Computed values

Task: estimate the harmonic transition-state theory on optB88-vdW//rev-vdW-DF2 result for the reaction Si2H6* → 2 SiH3* on Si-terminated tetragonal MoSi2(112) (remark: the same calculation in rev-vdW-DF2 missed its lab check on barriers; DFT didn't follow the whole path).
Answer: log10(k$_f$/s⁻¹) at 200 °C 5.0, log10(k$_f$/s⁻¹) at 300 °C 6.2, log10(k$_f$/s⁻¹) at 400 °C 7.0, log10 of the reverse rate constant in s⁻¹ at 300 °C, per site at unit coverages -5.0 and log10 of the probability of reaction per surface impingement from the gas at 300 °C -5.2

Q: What does PBEsol on HSE06 geometries give for Mg on Si's site next to a vacancy of N in β-Si3N4 (P63/m) (charge 0, spin 1/2, on the N site with 3 Si at a mean 1.73 Å, about Cs symmetry, nucleus: Mg with 3 N at 1.93 to 1.94 Å, part of the defect, 3.2 Å from the atom with the most spin) (remark: this charge is never the stable one)?
A: The magnesium-25 quadrupole coupling constant eQV_zz/h is 21.6 MHz and the site spin magnetisation (Voronoi-cell integration) is 0.109 electrons.

Q: What does HSE06 ΔSCF on r2SCAN geometries give for a Zn atom (neighbours O at 1.89, 1.95, 1.98 and 2.22 Å; nearest metal In at 3.14 Å) in amorphous In-Ga-Zn oxide (In:Ga:Zn = 2:2:1) (defect-free, quenched sample 2) (remark: not checked against measurements; a learned potential made the glass)?
A: The Zn 2p XPS binding energy shift vs. the mean over Zn atoms in the defect-free film is -0.18 eV.

Task: estimate the r2SCAN with semicore states result for an O atom (bonded to 3 In at 2.06 to 2.14 Å) in amorphous In-Ga-Zn oxide (In:Ga:Zn = 3:1:1) (defect-free, quenched sample 1) (remark: such values missed their lab check; a learned potential made the glass).
Answer: ¹⁷O C_Q 5.07 MHz

Task: estimate the r2SCAN+rVV10 result for acetone adsorbed on bare Ru(0001) (intact molecule, surface coverage 0.99 nm^-2).
Answer: E$_{def}$,surf 0.15 eV, ΔE$_{def}$ of the adsorbate 1.70 eV, interaction energy of the deformed adsorbate and surface -3.14 eV and non-local van der Waals contribution to the adsorption energy -0.48 eV

Q: What does optB88-vdW//r2SCAN+rVV10 give for the reaction RuO4 → RuO3* + O* at a full inhibitor layer of HCOOH (bound by HCOOH → CHO2* + ½ H2; 6.7 per nm²), less one molecule per cell, on bare Cu(111) surface (supercell area of 1.48 nm²) (remark: not checked against measurements; the inhibitors move aside, over an unknown barrier)?
A: The ΔE, separated reactants → adsorbed products is -1.92 eV.

Q: What does r2SCAN+rVV10 give for an isolated slab with 6 metal-atom layers built from bulk ferroelectric Pca21 ZrO$_2$ in the (010) orientation (polar direction c, strained -1.5% along both in-plane directions, no surface passivation) (remark: the same calculation in HSE06 missed its lab check; the k-mesh can miss a band edge)?
A: The ionisation energy I from bulk E$_v$ (mean of top and bottom faces) is 7.53 eV.

Q: What does ωB97X-D3(BJ) give for the reactant complex of the gas-phase reaction Mo(CO)5 + Si(OH)(CH3)(OSiH3)2 → MoH(OSi(CH3)(OSiH3)2)(CO)5 (singlet; second reactant: a molecular model of a silanol beside a methyl; surface modeled: a low-k organosilicate)?
A: The H-O bond length (bond that breaks during the reaction) is 0.96 Å, the H–O Mayer BO (bond cleaved in the reaction) is 0.91, the r_Mo–H (bond formed during the reaction) is 2.85 Å, the Mo–H Mayer BO (bond made in the reaction) is 0.02, the r_Mo–O (bond formed during the reaction) is 2.34 Å and the Mo–O Mayer BO (bond made in the reaction) is 0.19.

Task: estimate the PBE0-D3(BJ) result for the gas-phase reaction Al(CH3CH(CH3)O)(CH3)2 → Al(CH3CHO)(CH3)2 + CH3 (remark: not checked against measurements).
Answer: ΔH$_r$(T = 298 K) 342.0 kJ/mol and reaction entropy at 298 K and 1 bar 183 J/(mol K)

Q: What does DD-PBE0 on HSE06 geometries give for the V$_\text{Ga}$ defect in gallium nitride (GaN) (charge 0, spin 3/2, about C3v symmetry, nucleus: N with 3 Ga at 1.92 Å, with the most spin, mean of 4 alike)?
A: The ¹⁴N isotropic hyperfine coupling constant is 11.5 MHz, the nitrogen-14 anisotropic hyperfine parameter (A∥ − a)/2 is 10.2 MHz, the ¹⁴N nuclear quadrupole coupling constant is 2.86 MHz and the site spin magnetisation (Voronoi-cell integration) is 0.662 electrons.

Q: What does ωB97M-V//ωB97X-D3(BJ) give for the gas-phase oxidative addition of SiH$_4$ to RhH(CO)$_3$ to form RhH$_2$(SiH$_3$)(CO)$_3$ (remark: this method missed its lab check on transition metals' reaction enthalpies)?
A: The ΔH$_r$(T = 298 K) is -59.0 kJ/mol, the ΔG$_r$ at 1 bar and 100 °C is -5.1 kJ/mol, the ΔG$_r$ at 1 bar and 200 °C is 9.8 kJ/mol, the ΔG$_r$ at 1 bar and 300 °C is 24.5 kJ/mol and the ΔG$_r$ at 1 bar and 400 °C is 39.1 kJ/mol.

Q: What does DFT (r2SCAN) give for the V$_\text{Ga}$ defect in IGZO (InGaZnO$_4$) (P2/m) (cation-ordered phase, lowest-total-energy configuration at each defect charge) (remark: a doubtful state; the supercell may bias an open shell's anisotropy; not checked against measurements)?
A: The biaxial strain coefficient of the formation energy, (001) plane, tensile strain positive, charge state q = 0 is -137 meV/% and the strain derivative of the defect formation energy under uniaxial tension along [100], charge state 0 is -48 meV/%.

Q: What does r2SCAN ΔSCF on r2SCAN+rVV10 geometries give for an F atom (bonded to Ti of the surface; one of 2 alike) of reacted F2 (split into 2 × F (on Ti)) on clean C54-TiSi$_2$(001) slab (adsorption density 0.64 nm⁻²) (remark: not checked against measurements; the thin slab distorts; the surface is metastable, as it has a lower form; other products may be lower)?
A: The F 1s core-level shift vs. F-bonded F in gaseous F$_2$ (adsorbate-free surface work function added to the binding energy) is -9.20 eV, the initial-state F 1s CLS vs F bonded to F in F$_2$(g), with the adsorbate-free surface work function Φ added is -4.61 eV and the core-hole relaxation part of the work-function-corrected ΔE$_B$(F 1s) w.r.t. F bound to a neighbouring F in gas-phase F$_2$ (adsorbate-free surface's φ added) is -4.59 eV.

Task: estimate the DFT (r2SCAN) result for the 12 O atoms (those within 4 Å of the defect) at an O vacancy (charge 0; the missing O was bonded to 3 In; nearest metals In at 1.9 Å, In at 2.4 Å, In at 3.1 Å, In at 3.7 Å and In at 3.8 Å) in amorphous In2O3 (remark: not checked against measurements; a learned potential made the glass; the structure isn't a minimum in HSE06; it may ionize in a larger cell; includes a lasting rearrangement of the glass).
Answer: mean O 1s ΔBE (initial state, same atoms, defective minus defect-free) -0.06 eV

Task: estimate the RPBE//rev-vdW-DF2 result for the reaction NH* → H* + N* on Rh(111) precovered with 4.0 C per nm² (1.01 nm² cell) (remark: not checked against measurements; the layer rearranges into a higher form than its reference, and a lower one may exist).
Answer: reaction energy relative to isolated adsorbed species, without coadsorbate interactions 0.36 eV

Task: estimate the DFT-PBEsol result for Ru at the Σ11 (113)[1$\bar{1}$0] symmetric tilt grain boundary of fcc Ir (area per solute atom of 0.86 nm²) (remark: the same calculation in r2SCAN missed its lab check).
Answer: segregation energy at the most stable site, relative to a substitutional site in bulk Ir (negative = favorable segregation) -0.01 eV

Task: estimate the HSE06 ΔSCF on r2SCAN+rVV10 geometries result for a C atom (in a molecule with no bond to the surface; bonded to 3 H and N; one of 2 alike) of intact adsorbed SiMe3(NMe2) on (101) surface of α-cristobalite SiO$_2$ with a single-silanol density of 4.9 nm⁻² (adsorption density 0.61 nm⁻²) (remark: its lab check passed, but had no case like this).
Answer: C 1s binding energy (referenced to the vacuum level of the adsorbate-free surface, calibrated to one measured line) 291.22 eV

Task: estimate the hybrid DFT (HSE06) result for the Ag$_\text{Si}$ defect in silicon (Si) (charge -2, spin 1/2, about C1 symmetry, nucleus: Si with 4 Si at 2.34 to 2.37 Å, 5.92 Å from the atom with the most spin) (remark: the isotropic part lacks core polarization).
Answer: isotropic HFCC of ²⁹Si -16.6 MHz and axial component b of the ²⁹Si hyperfine tensor (A∥ = a + 2b) -2.56 MHz

Task: estimate the DFT (r2SCAN) result for Al-site Si at the (11$\bar{2}$0) prism-plane stacking fault in aluminum nitride (AlN) (P6$_3$mc) (1/2[1$\bar{1}$01] translation, in the +1 charge state) (remark: not checked against measurements).
Answer: segregation energy at the site closest to the fault plane (negative = bound) 0.093 eV and ΔE$_{seg}$ (most favorable site near the fault, negative = segregation favored) -0.173 eV

Q: What does one-shot HSE06 on r2SCAN+rVV10 orbitals and geometries give for a free-standing (100) film of 2 cation layers cut from antipolar orthorhombic (Pbca) HfO2 (indexed on a 10.0 × 5.2 × 5.0 Å cell, bare) (remark: not checked against measurements; the k-mesh can miss a band edge)?
A: The electron affinity from the bulk CBM, averaged over both surfaces is 2.12 eV.

Q: What does HSE06-D3//r2SCAN+rVV10 give for Ti(OiPr)4 adsorbed on Si0.5Ge0.5(100)-(2×1), with one H on each dimer atom (intact molecule, surface coverage 0.41 nm^-2) (remark: not checked against measurements; one random arrangement of the alloy)?
A: The E$_{ads}$ (negative for stable adsorption) is -0.95 eV.

Task: estimate the DFT (r2SCAN) result for platinum (Pt) (Fm$\bar{3}$m) (under (111)[$\bar{1}$$\bar{1}$2] shear, all other stress components relaxed) (remark: a lower, probably false magnetic state was set aside).
Answer: relative change in shear-plane spacing at 1.4% shear strain 0.1 % and relative change in shear-plane spacing at 3.5% shear strain 0.5 %

Q: What does ωB97M-V/SMD//B3LYP-D4 give for the SiF$_3$-NHSiH$_3$ + H$_2$SO$_4$ reaction in water (Si–N bond breaking, silicon nitride cluster model) (3 extra explicit H2O, [preassociated etchant] = 1 M, associative mechanism) (remark: this method missed its lab check; no saddle was found, so a constrained structure stands in for it)?
A: The third-step (Si–N bond scission) transition-state electronic energy relative to the reactants at infinite separation is -22.7 kJ/mol.

Q: What does transition-state theory on r2SCAN+rVV10 give for the reaction Ru(tmm)(CO)3 → C7H5O3Ru* + H* (by C-H scission; Ru(tmm)(CO)3 = tricarbonyl(trimethylenemethane)ruthenium) at a full inhibitor layer of aniline (bound by aniline → C6H6N* + ½ H2; 2.0 per nm²), less one molecule per cell, on bare Co(0001) (1.47 nm² cell, gas at 10 Pa) (remark: not checked against measurements; from a constrained structure, not a true saddle; other bonds change too; the inhibitors move aside, over an unknown barrier; the top may be a constrained point on the way into the layer; with estimated vibrations)?
A: The log10(ν / s⁻¹) of the reaction out of the adsorbed state at 250 °C is 12.7 and the log10 of the forward rate constant from the adsorbed state (s⁻¹) at 250 °C is 4.3.